Calculated properties

Compound  System  Theory  Remark  Si 2p core-level shift (CLS) referenced to the same atom in the defect-free cell [eV]
monoclinic HfO₂(001) slab supported on non-crystalline SiO₂  Si atom (bonded to 5 O at 1.66 to 1.80 Å; 2.6 Å from the defect's centre; 0.5 Å into the amorphous SiO2 from the interface) at an O vacancy (charge +2; 2.0 Å into the amorphous SiO2 from the interface) in a stack  r²SCAN ΔSCF on HSE06 geometries  atoms' shifts narrowly missed their lab check; one small model of the interface; atoms move off their sites; the frozen core made Si's shifts 12% too large in test molecules  0.61